A neutral missing germanium atom in GaNaGeO4 (#82) (35-atom cell, from the pure elements) was studied in PBEsol, where its E_f equals 11.87 eV.
A neutral missing ruthenium atom in SnRu (#221) (32-atom cell, Sn-rich) was studied in revTPSS (remark: doubtful: it includes the strain energy of another functional's geometry), where its E_f equals 0.28 eV.
A neutral Rh-on-Zr antisite in Zr3IrRhAuZn3 (P3) (27-atom cell, from the pure elements) was studied in HSE06 (remark: doubtful: it includes the strain energy of another functional's geometry), where its E_f equals 1.63 eV.
Within PBEsol, a neutral missing copper atom (site 5 of 6) in AlCu6Ag5 (#8) (36-atom cell, from the pure elements) is found to have an E_f of 0.87 eV.
Within HSE06, a neutral missing indium atom (site 2 of 5) in In12YCa3 (#123) (32-atom cell, from the pure elements) (remark: doubtful: it includes the strain energy of another functional's geometry) is found to have an E_f of 0.98 eV.
Within PBEsol, a neutral native oxygen interstitial in NbBaP2O8 (#12) (36-atom cell, from the pure elements) is found to have an E_f of -3.12 eV.
A neutral missing sulfur atom (site 1 of 5) in ZnPb5S5Te (#1) (24-atom cell, from the pure elements) was studied in r²SCAN, where its E_f equals 2.25 eV.
Within LDA, a neutral Hf vacancy (6-fold site) in Hf2Pd (Fd-3m) (24-atom cell, Pd-rich) (remark: doubtful: it includes the strain energy of another functional's geometry) is found to have an E_f of 2.61 eV.
Within r²SCAN, a neutral missing magnesium atom (site 1 of 2) in GaPtMg2O6 (#146) (40-atom cell, from the pure elements) is found to have an E_f of 8.47 eV.
A neutral missing scandium atom in ScSbO4 (#109) (24-atom cell, from the pure elements) was studied in HSE06 (remark: doubtful: it includes the strain energy of another functional's geometry), where its E_f equals 15.91 eV.
Within PBEsol, a neutral Te vacancy (next to 3 Pt) in TiPtTe4 (P-3m1) (24-atom cell, from the pure elements) (remark: doubtful: it includes the strain energy of another functional's geometry) is found to have an E_f of 1.77 eV.
Within r²SCAN+SOC, a neutral missing carbon atom in HfTi3CN3 (#38) (32-atom cell, from the pure elements) (remark: doubtful: it includes the strain energy of another functional's geometry) is found to have an E_f of 1.86 eV.
Within PET-OMAD-S (machine-learned potential), a neutral native molybdenum interstitial in ReMo2NbS8 (#25) (24-atom cell, from the pure elements) (remark: doubtful: it includes the strain energy of another functional's geometry) is found to have an E_f of 0.23 eV.
Within PET-MAD-S 1.6 (machine-learned potential), a neutral missing tantalum atom in Ti5TaC4Si2 (#164) (48-atom cell, from the pure elements) is found to have an E_f of 6.08 eV.
Within rev-vdW-DF2, a neutral titanium-on-rhodium antisite defect in Zn2Rh4TiGe (#123) (32-atom cell, from the pure elements) (remark: doubtful: it includes the strain energy of another functional's geometry) is found to have an E_f of 1.34 eV.
Within PBEsol, a neutral missing lead atom in Pb2RbBr5 (#140) (32-atom cell, from the pure elements) is found to have an E_f of 3.61 eV.
Within PBEsol, a neutral missing phosphorus atom (site 1 of 2) in Ga3NPAs (#156) (48-atom cell, from the pure elements) (remark: doubtful) is found to have an E_f of 2.63 eV.
A neutral missing hafnium atom (site 4 of 4) in SnHf4S7Se3 (#156) (45-atom cell, from the pure elements) was studied in MACE-MPA-0+D3(BJ) (machine-learned potential), where its E_f equals 7.19 eV.
Within r²SCAN, a neutral missing iron atom (site 1 of 5) in Ni3Fe4 (#2) (28-atom cell, Fe-rich) is found to have an E_f of 1.54 eV.
Within PET-OMat-S (machine-learned potential), a neutral Ge vacancy (site 11 of 11) in Sn5Ge11 (P1) (48-atom cell, Ge-rich) is found to have an E_f of 0.75 eV.
Within MACE-MPA-0 (machine-learned potential), a neutral Te vacancy (3-fold site) in RhAgTe4 (P2/m) (24-atom cell, from the pure elements) is found to have an E_f of 1.12 eV.
A neutral native phosphorus interstitial in In7NP3As3 (#44) (28-atom cell, from the pure elements) was studied in BLYP (remark: doubtful: it includes the strain energy of another functional's geometry), where its E_f equals 3.74 eV.
Within PET-MAD-S 1.6 (machine-learned potential), a neutral native antimony interstitial in InPd7Sb2As2 (#12) (48-atom cell, from the pure elements) is found to have an E_f of 0.83 eV.
A neutral native oxygen interstitial in CuCoLa2O6 (#148) (40-atom cell, from the pure elements) was studied in PBEsol, where its E_f equals 1.70 eV.